{"formula": "hexagonal Pd2Si", "sg": "P-62m, hexagonal", "case": "(20-21) slab, outer planes as cut: Pd/Pd/Si/Pd at depths of 0.0/0.6/0.7/1.0 Å", "measured": "Pd2Si (P-62m): work function = 5.1 eV (approximate mid-value of reported values)", "xc": "optB88-vdW//rev-vdW-DF2", "remark": "not checked against measurements", "E_vac − E_F [eV]": 5.0}
{"formula": "amorphous In-Ga-Zn oxide (In:Ga:Zn = 2:1:3)", "case": "In atom (bonded to 6 O at 2.10 to 2.44 Å), defect-free, quenched sample 1", "xc": "r²SCAN with semicore states", "remark": "such values missed their lab check, which had only other elements; a learned potential made the glass", "QCC C_Q for In-115 [MHz]": 388}